First-principles data

crystal & symmetry & system & theory & remark & result \\
\hline
Cs$_{3}$AsS$_{4}$ & Pnma, #62 & S$_{i}$ defect & r2SCAN+rVV10 with HSE06 band edges & - & unpaired electron number in the q = +2 state 0.00; unpaired electron number in the q = +1 state 1; unpaired electron number in the q = 0 state 0.00; unpaired electron number in the q = -1 state 1; unpaired electron number in the q = -2 state 0.00 \\
BiSb$_{3}$Te$_{6}$ & Cm, #8 & Mn$_{Sb}$ defect, site 2a at 0.19 0 0.4 & r2SCAN+rVV10 with HSE06 band edges & further charges may be stable & unpaired electron number in the q = -1 state 5 \\
NaPbB5O9 & P21/c & Pb on Na's site & r2SCAN with HSE06 band edges & further charges may be stable & unpaired electron number in the q = +1 state 0.00; unpaired electron number in the q = 0 state 1; unpaired electron number in the q = -1 state 0.00 \\
Sn(IO$_{3}$)$_{4}$ & P$\bar{1}$, #2 & Li$_{i}$ defect & r2SCAN+rVV10 with HSE06 band edges & further charges may be stable & unpaired electron number in the q = +1 state 0.00; unpaired electron number in the q = 0 state 1 \\
Zn$_{2}$WO$_{4}$ & C2/c, #15 & V$_{O}$ defect, site 8f at 0.15 0.29 0.68 & r2SCAN with HSE06 band edges & - & unpaired electron number in the q = +2 state 0.00; unpaired electron number in the q = +1 state 1; unpaired electron number in the q = 0 state 0.00; unpaired electron number in the q = -1 state 1 \\
ordered Cu$_{3}$Ta$_{0.5}$Nb$_{0.5}$Se$_{4}$ & F$\bar{4}$3m, #216 & V$_{Nb}$ defect & r2SCAN with HSE06 band edges & further charges may be stable & unpaired electron number in the q = +1 state 0.00; unpaired electron number in the q = 0 state 1; unpaired electron number in the q = -1 state 2; unpaired electron number in the q = -2 state 3 \\
Ruddlesden-Popper K$_{3}$Zn$_{2}$F$_{7}$ & - & S$_{F}$ defect, site 4e at 0 0 0.31 & r2SCAN with HSE06 band edges & further charges may be stable & unpaired electron number in the q = +1 state 0.00; unpaired electron number in the q = 0 state 1; unpaired electron number in the q = -1 state 0.00 \\
3R β-CuSCN & R3m, #160 & Cl$_{S}$ defect & r2SCAN with HSE06 band edges & - & unpaired electron number in the q = 0 state 1; unpaired electron number in the q = -1 state 0.00 \\
ScAlN2 & Pmc21 & O on N's site, site 2b at 0.5 0.36 0.1 & r2SCAN with HSE06 band edges & - & unpaired electron number in the q = +1 state 0.00; unpaired electron number in the q = 0 state 1; unpaired electron number in the q = -1 state 0.00 \\
Li$_{3}$AlF$_{6}$ & Pna2$_{1}$, #33 & Li$_{i}$ defect & r2SCAN with HSE06 band edges & further charges may be stable & unpaired electron number in the q = +1 state 0.00; unpaired electron number in the q = 0 state 1 \\
tetragonal perovskite BaTiO$_{3}$ & - & Fe$_{Ti}$ defect & r2SCAN with HSE06 band edges & further charges may be stable; By its imaginary polar vibration the perfect crystal would distort at 0 K, and these numbers are for the undistorted form & unpaired electron number in the q = +1 state 3; unpaired electron number in the q = -1 state 5; unpaired electron number in the q = -2 state 4 \\
Bi$_{4}$V$_{2}$O$_{11}$ & P$\bar{1}$, #2 & v$_{O}$ defect, site 2i at 0.44 0.81 0.14 & r2SCAN with HSE06 band edges & further charges may be stable & unpaired electron number in the q = +2 state 0.00; unpaired electron number in the q = +1 state 1 \\
ordered Sc$_{0.25}$Al$_{0.75}$N & Cm, #8 & V$_{Al}$ defect, site 2a at 0.24 0 0.9 & r2SCAN with HSE06 band edges & - & unpaired electron number in the q = -3 state 0.00 \\
CaGa$_{2}$Se$_{4}$ & I422, #97 & Mg$_{Ga}$ defect & r2SCAN+rVV10 with HSE06 band edges & further charges may be stable & unpaired electron number in the q = 0 state 1; unpaired electron number in the q = -1 state 0.00 \\
Cu3Ga3SiSe8 & P-4 & Cr on Cu's site, site 1a at 0 0 0 & r2SCAN with HSE06 band edges & - & unpaired electron number in the q = +1 state 4; unpaired electron number in the q = 0 state 5 \\
BaLaAuSeS$_{2}$ & Cmcm, #63 & Zr$_{La}$ defect & r2SCAN+rVV10 with HSE06 band edges & further charges may be stable & unpaired electron number in the q = +1 state 0.00; unpaired electron number in the q = 0 state 1 \\